{"compound": "Σ13 (320)[001] symmetric tilt grain boundary in diamond-cubic Ge", "method": "DFT-r2SCAN", "nearest-neighbor Ge-Ge distance [Å]": 2.40}